First-principles data

[r2SCAN meta-GGA] amorphous InGaZnO4 of low density (4.75 g/cm³), 14 O atoms (those within 4 Å of the defect) at interstitial H (charge -1; as H on metal; nearest metals In at 1.8 Å, Ga at 2.8 Å, In at 3.1 Å, In at 3.1 Å and Zn at 3.2 Å) (remark: not checked against measurements; a learned potential made the glass; usually not the lowest form at this charge; without the cell's charged background, about 0.2 eV higher per unit of positive charge): mean O 1s binding energy shift in the initial-state approximation, relative to the same atoms without the defect = -0.21 eV